Computed values

Q: What does PBEsol give for Cd₂ZnS₂Se [P3m1] (P = 6 GPa)?
A: The volume per atom is 22 Å^3/atom.